DFT results

Crystal; Case; Theory; Remark; Segregation energy at the most stable site, relative to the most stable site in bulk Cu (negative = bound) [eV]
C at the Σ27 (115)[1-10] symmetric tilt grain boundary in fcc Cu; solute coverage of 1.0 nm⁻²; GGA-PBEsol; "the same calculation in r2SCAN missed its lab check; may depend on the cell's size"; -0.59